According to LC-ωPBE, a threefold-coordinated Si atom with one dangling bond and three O neighbours, near the interface between SiO2 and Si(110) (4.3 Å into the amorphous SiO2 from interface 2, total charge 0, reaction: Si• + HF → Si-F + H) (remark: one path at one site in one model; may include a change elsewhere in the stack; not checked against measurements) has a reaction energy ΔE_r with non-interacting reactants and non-interacting products of -1.04 eV.
At the transition-state theory on r2SCAN+rVV10 level, the reaction GaCH3(g) + H* → GaH(CH3)* (insertion in a surface bond) at a surface Si atom on H-covered Si(111) (1.15 nm² cell) (remark: not checked against measurements) shows a lg(r/s⁻¹) per free surface site, gas → TS, 1 Torr, 400 °C of 0.4, a lg(r/s⁻¹) per free surface site, gas → TS, 1 Torr, 600 °C of 0.8, a lg(r/s⁻¹) per free surface site, gas → TS, 1 Torr, 800 °C of 1.1, a lg(r/s⁻¹) per free surface site, gas → TS, 1 Torr, 1000 °C of 1.3, a log10(k/s⁻¹) from the adsorbed state at 400 °C of 8.8 and a log10(k/s⁻¹) from the adsorbed state at 600 °C of 9.5.
At the ωB97X-D3(BJ) level, gaseous MnCp(C2Me2)(CO) (name: (2-butyne)(carbonyl)(cyclopentadienyl)manganese) (remark: a ground state's spin is unsure) shows an energy of zero-point vibrations of 4.925 eV.
At the r2SCAN on HSE06 geometries level, the Ta_Zr-Sr_Zr associate in monoclinic zirconia [No. 14] (charge 0, spin 1/2, about C1 symmetry, nucleus: O with 1 O at 2.09 Å and 4 Zr at 2.22 to 2.47 Å, 2.09 Å from the atom with the most spin) (remark: this charge is never the stable one; in a test radical the isotropic part was over 25% off the all-electron value) shows an a_iso(¹⁷O) of -98.0 MHz and a ¹⁷O anisotropic HFCC A_aniso (A∥ = A_iso + 2A_aniso) of -68.8 MHz.
According to PBEsol, a lone Pt atom adsorbed on Ir(111) with both in-plane lattice constants expanded by 1.5% (remark: the same calculation in r2SCAN+rVV10 missed its lab check on metal adatoms) has an adatom adsorption energy E_ads (gas-phase atom as zero, negative if bound) of -5.434 eV.
At the harmonic transition-state theory on optB88-vdW//rev-vdW-DF2 level, the reaction SiCl3N(C(CH3)(NCH3))(CH3)* → SiCl2N(C(CH3)(NCH3))(CH3)* + Cl* on Ni/Si-terminated NiSi(010) (axes b < a < c) (remark: the same calculation in rev-vdW-DF2 missed its lab check on barriers; a lower, chelated state may have been missed; the saddle is mainly another motion than the bond's breaking) shows a 200 °C forward rate constant, log10(k/s⁻¹) of 6.4, a 300 °C forward rate constant, log10(k/s⁻¹) of 7.5 and a 400 °C forward rate constant, log10(k/s⁻¹) of 8.3.
At the r2SCAN level, the (100) surface of IrSi [Pnma] (MnP-type structure, axes b < a < c, 16.6 Å slab, with a stepped cut in a cell of 6.50 × 7.06 Å at 63°, on one of the slab's two faces, for the Ir atom 1.55 Å below the outermost atom) shows a net Bader charge of -1.48 e and a shortest Ir-Si interatomic distance of 2.296 Å.
At the HSE06 level, oxygen interstitial near the interface between orthorhombic Hf0.5Zr0.5O2(100) and amorphous SiO2 (0.4 Å into the orthorhombic Hf0.5Zr0.5O2 from interface 1, bonded to 1 Hf + 2 O at charge +2, bonded to 1 Hf + 1 Si + 1 Zr at charge -2) (remark: one site in one model; the defect moves or rebonds away from this site; this method missed its lab check) shows an A_iso(17O) of the atom with the highest spin population, q = -1 of -43.3 MHz.
At the PBE0-D3(BJ)/SMD//B3LYP-D4 with no outer waters level, the aqueous conversion of [As(C4H3O6)(OH)]⁻ (trigonal pyramidal, singlet, ligand bound by 1 alcohol O and 1 carboxyl O, protonated at alcohol O) to [As(C4H3O6)(OH)(H2O)]⁻ (seesaw, singlet, ligand bound by 1 alcohol O and 1 carboxyl O, protonated at alcohol O) (balanced by liquid water; ligand, in any protonation state: L-tartrate) (remark: not checked against measurements) shows a standard free energy change ΔG° at 25 °C of 14.8 kJ/mol.
According to HSE06 ΔSCF, an In atom (bonded to 7 O at 2.19 to 2.47 Å; bonded to the added O; 5.4 Å into the amorphous InGa3Zn2O8 from the other interface) at interstitial O (charge -2; 6.5 Å into the amorphous InGa3Zn2O8 from the interface) in a stack of a-Al2O3/a-InGa3Zn2O8 stack (remark: atoms' shifts narrowly missed their lab check; one small model of the interface; includes a wider rearrangement of the stack; atoms move off their sites) has a core-level shift (CLS) of In 3d from its mean binding energy inside the pristine (defect-free) amorphous InGa3Zn2O8 of -0.35 eV.
At the ωB97M-V//r2SCAN+rVV10 level, the reaction AlCl2* + F* + HCl(g) → AlCl3* + HF(g) at a top Al atom (originally bonded to 6 F) on α-AlF3(01-12) at its sixfold site (1.92 nm² cell) (remark: not checked against measurements; a state may be metastable) shows a reaction energy for uptake of the ligand of 1.23 eV.
According to r2SCAN, an O atom (bonded to 2 In and 1 Ga; 3.76 Å from the defect) at an O vacancy with one H 2.7 Å away (charge -1; as H on metal; the missing O was bonded to 1 In, 1 Ga and 1 Zn; the metals nearest to the vacant site are Zn at 1.8 Å, In at 1.8 Å, In at 2.8 Å, In at 2.9 Å and Ga at 3.1 Å) in amorphous In-Ga-Zn oxide (In:Ga:Zn = 4:2:3) (remark: not checked against measurements; a learned potential made the glass; metals trap two of the electrons, and in HSE06 such forms are almost never as stable as charge +1; without the cell's charged background, about 0.2 eV higher per unit of positive charge; with the core hole its sign may differ) has an O 1s binding energy shift in the initial-state approximation, relative to the O mean in the pristine film of -0.19 eV and an initial-state chemical shift of the O 1s XPS binding energy from the same atom's defect-free value of -0.07 eV.
At the r2SCAN+rVV10 level, the band of the Si-O stretch of OH bonded to Si (mixed with the motion of the slab's own bonds; bend of OH bonded to Si; the higher in wavenumber of 2 such; 4 modes per cell) at the reacting site after the step Zn-O-H* + HfCl4 → Zn-O-HfCl3* + HCl (earlier: ZnMe2 binds at O-H and loses Me as CH4, then H2O replaces the grafted group's Me with OH, releasing CH4) on low-cristobalite SiO2(101) (single-silanol coverage: 4.9 nm⁻²) (1.6 nm² cell) (remark: such values missed their lab check in r2SCAN+rVV10; the product may have lower forms) shows a harmonic frequency ω of the band's lowest-frequency mode of 902 cm-1 and a ν̃_harm of the band's highest-wavenumber component of 987 cm-1.
At the HSE06 on r2SCAN geometries level, interstitial Ge in amorphous InGaZnO4 (charge +4, mean over cells) (remark: not checked against measurements; a learned potential made the glass; a lower path may be missing) shows an E_m for migration 10 Å away from the lowest-energy site of 4.12 eV.
According to RPBE//rev-vdW-DF2, CH3 adsorbed on the Mo(321) surface with 2.4 preadsorbed Cp ligands per nm² (1.67 nm² cell) (remark: the same calculation in rev-vdW-DF2 missed its lab check on clean surfaces; the layer has a lower arrangement that the search missed) has a ΔE_ads (negative for stable adsorption) of -1.68 eV.
At the PW6B95-D3(BJ)//ωB97X-D3(BJ) level, the bimolecular gas-phase exchange Ti(CH3)Cl3 + AlCl3 → TiCl4 + Al(CH3)Cl2 (remark: not checked against measurements) shows an enthalpy of reaction at 298 K of -19.1 kJ/mol.
At the DD-PBE0 on HSE06 geometries level, the C_Si-C_Si associate in 3C-silicon carbide [No. 216] (3C polytype, charge +1, spin 1/2, about Cs symmetry, nucleus: Si with 4 C at 1.87 to 1.90 Å, 1.9 Å from the atom with the most spin, mean of 2 alike) (remark: the isotropic part lacks core polarization) shows a ²⁹Si a_iso of 29.0 MHz and an axial component b of the ²⁹Si hyperfine tensor (A∥ = a + 2b) of 0.75 MHz.
According to r2SCAN ΔSCF, an O atom (neighbours Ga at 1.85 Å (which has 4 O), Ga at 1.86 Å (4 O), Ga at 1.96 Å (5 O); 3.0 Å from the defect) at an O vacancy (charge +2; the missing O was bonded to 3 Ga; nearest metals Ga at 2.2 Å, Ga at 2.6 Å, Ga at 2.6 Å, Ga at 3.1 Å and Ga at 3.2 Å) in a-InGaO (In:Ga = 1:2) (remark: not checked against measurements; a learned potential made the glass; includes a lasting rearrangement of the glass; without the cell's charged background, about 0.2 eV higher per unit of positive charge) has an O 1s binding energy relative to the average for oxygen in the defect-free film of 0.70 eV.
According to r2SCAN, a free-standing 1.58 nm diameter [110] nanowire of TiN [Fm-3m] (62 atoms per repeat, as Ti31N31) has a fraction of bulk bonds broken in the ideal cut (bond cutoff 2.54 Å) of 13 % and a fraction of atoms with CN < CN_bulk in the ideal bulk-truncated structure of 39 %.
According to PBEsol ΔSCF on r2SCAN+rVV10 geometries, a Mo atom (in C12H31MoN4; bonded to 4 N, and to O of the surface) of reacted Mo(NtBu)2(NMe2)2 (turned into C12H31MoN4 (with H from the slab, on O)) on OH-terminated amorphous Al2O3 (7.2 OH nm⁻²) (coverage 0.45 per nm²) (remark: its lab check passed, but had no case like this; one small patch, and a learned potential made the glass; the surface is metastable, as it has a lower form; its calibration, in a metal, may not carry over; other products may be lower; less sure for a transition metal in a compound) has a Mo 3d5/2 BE (vs. E_vac of the adsorbate-free surface, one-point calibration to experiment) of 235.57 eV.
According to PBEsol on r2SCAN geometries, substitutional gold on an nickel site in a-Ni60Nb40 (mean over sites) (remark: the same calculation in r2SCAN missed its lab check; a learned potential made the glass; only 2 sites gave a value; sites were chosen for an easy hop of the host's atom) has a ΔQ relative to Ni self-diffusion (ΔE_m − E_b, vacancy mechanism, E_b > 0 for attraction) of -0.37 eV.
At the binary-encounter-Bethe (BEB) theory on G0W0 levels//ωB97X-D3(BJ) level, gaseous IrCl(CO) (name: carbonylchloroiridium) (remark: not checked against measurements) shows a peak electron-impact TICS of 12.8 Å² and an electron energy E_max at peak ionization cross section of 75 eV.
According to r2SCAN+rVV10//rev-vdW-DF2, SiH3N(CH3)2* on Si-terminated PtSi(011) (b < a < c) at a preadsorbed Si coverage of 15.8 nm⁻² (1.58 nm² cell) (remark: the same calculation in rev-vdW-DF2 missed its lab check on clean surfaces; the surface itself rearranges; the search may have missed a lower arrangement of the layer) has a ΔE_ads (negative for stable adsorption) of -1.16 eV and a coverage-induced change in adsorption energy from the clean surface (positive if weaker) of 0.46 eV.
According to rev-vdW-DF2, the cleavage of adsorbed SiBr2N(CH3)2 into adsorbed SiBrN(CH3)2 and one Br adatom on the Si-terminated (021) face of TiSi2 in the C49 structure (lattice constants ordered a < c < b) (remark: not checked against measurements) has an energy change of the surface reaction, each species adsorbed on its own of -0.73 eV.
At the LC-ωPBE-D3(BJ)/SMD//B3LYP-D4 level, HF attack on a SiF3-Ge(SiH3)3 cluster representing SiGe with Si–Ge bond rupture in aqueous medium (3 further explicit waters, etchant at 1 mol/L, associative path) (remark: this method missed its lab check; in ωB97M-V/SMD it lies below a neighboring minimum, so is no barrier from that side) shows a free energy of TS1 (Si–F formation with H transfer) relative to the isolated reactants at 25 °C of 27.4 kJ/mol and a third transition-state free energy at 25 °C for silicon–oxygen bond formation with hydrogen transfer, referenced to infinitely separated reactants of 69.3 kJ/mol.
According to HSE06, Tc on Hf's site in monoclinic HfO2 [P21/c] (charge 0, spin 3/2, about C1 symmetry, nucleus: O with 1 Tc at 1.93 Å and 2 Hf at 2.06 to 2.16 Å, 1.93 Å from the atom with the most spin) has an a_iso(¹⁷O) of -1.40 MHz, a ¹⁷O anisotropic HFCC A_aniso (A∥ = A_iso + 2A_aniso) of 3.65 MHz, an electric quadrupole interaction constant eQV_zz/h of O-17 of -3.39 MHz, an asymmetry parameter η of 0.39, a Voronoi spin population of the atom of 0.116 electrons and an integrated s spin density inside the atomic PAW sphere of 0.001 electrons.
At the r2SCAN+rVV10//rev-vdW-DF2 level, solid Ti(C4H10Se)2Cl4 (C4H10Se has SMILES CC[Se]CC) (molecular crystal, space group P21/c, 4 formula units per primitive cell) (remark: the same calculation in rev-vdW-DF2 missed its lab check on differences between like compounds; melting and decomposition are ignored) shows a log10 of the 25 °C saturation vapor pressure in Pa of -5.7, a log10 of the 125 °C saturation vapor pressure in Pa of 0.1, a log10 of the 175 °C saturation vapor pressure in Pa of 2.0, a log10 of the 225 °C saturation vapor pressure in Pa of 3.5 and a T_sub(P_vap = 1 Torr) of 453 K.
According to r2SCAN, Ca on Ga's site next to P on N's site in wurtzite GaN [P63mc] (net spin 1 μB at charge +2 and 0 μB at charge +1, in a metastable form at charge +2) (remark: it has rearranged away from the named sites; one charge is never the lowest (negative U); one charge would lose its carrier to a band; from an extrapolated curve; such barriers missed their lab check, and real ones can be far lower) has a classical e⁻ capture barrier (CCD curve crossing, q_initial = +2) of 1.14 eV, a Marcus barrier for electron capture in charge state +2 of 2.44 eV and a Marcus barrier for valence-band hole capture by the +1 charge state of 0.37 eV.
At the r2SCAN+rVV10 level, calcium- and zirconium-codoped wurtzite AlN, with 16.7% and 16.7% of cation sites occupied, respectively ((0001) film at -3% biaxial strain, one quasi-random Al32Ca8Zr8N48 cell, uniform polarization reversal through the layered hexagonal structure) (remark: not checked against measurements) shows a ΔE between final and initial polarization states, E_final − E_initial, with dopants kept on their original sites of -15.8 meV per formula unit and a c-axis spontaneous polarization, half the polarization change on switching of 128.3 μC/cm2.
According to r2SCAN+rVV10//rev-vdW-DF2, the reaction Ru(CH3)Cp(CO)2* + H* → Ru(CH3)(CO)2* + CpH* on Ru(0001) precovered with 10.1 H per nm² (1.59 nm² cell) (remark: the same calculation in rev-vdW-DF2 missed its lab check on clean surfaces' barriers; the layer rearranges into a higher form than its reference, and a lower one may exist; the search may have missed a lower arrangement of the layer; the path may rise further; only an estimate, as no saddle converged) has an energy barrier measured from the isolated adsorbed reactants of 3.02 eV.
At the DD-PBE0 on r2SCAN geometries level, an extra Sr atom in porous organosilicate dielectric (SiCOH) with 2 CH3 : 3 Si (Fermi level at mid-gap) (remark: not checked against measurements; the glass is a bond-switching model) shows a thermodynamically stable charge state of 2 e.
According to r2SCAN, interstitial Ni in amorphous HfSiO4 (charge +1, mean over cells' lowest sites) (remark: this method missed its lab check; a learned potential made the glass) has a NN distance around Ni of 1.94 Å.